DFT results

| formula | system | theory | remark | core-level Al 2p3/2 binding energy (from the vacuum level of the adsorbate-free surface, calibrated to one measured line) [eV] |
|---|---|---|---|---|
| chlorinated alpha-Al2O3 (0001) with 5.1 terminal Cl per nm² plus 5.1 bridging OH per nm² | surface Al atom (bonded to 3 O, and to N of the adsorbate; 2.1 Å below the adsorbate-free surface's top heavy atom; one of 2 alike) beside the adsorbed product of the step O-H* + Hf(NEtMe)4 → O-Hf(NEtMe)3* + HNEtMe, surface coverage 0.73 nm⁻² | HSE06 ΔSCF on r²SCAN+rVV10 geometries | its lab check passed, but had no case like this; its calibration, in a metal, may not carry over; the product may have lower forms | 80.60 |